First-principles data

[DFT-HSE06] O vacancy close to the o-Hf0.5Zr0.5O2(100)/a-SiO2 heterointerface, d = 5.9 Å from interface 1 into the orthorhombic Hf0.5Zr0.5O2 layer, nearest neighbours 1 Hf, 2 Zr (remark: one site in one model; this method missed its lab check): one third of the trace of the 91Zr hyperfine tensor A, atom with the most spin, charge state +1 = -122.6 MHz
[DFT-HSE06] V_O near the a-ZrO2/a-Al2O3 interface, a-ZrO2 side, 1.8 Å from interface 1, site with 4 Zr nearest neighbors (remark: one site in one model; this method missed its lab check): one third of the trace of the 91Zr hyperfine tensor A, atom with the most spin, charge state +1 = -52.9 MHz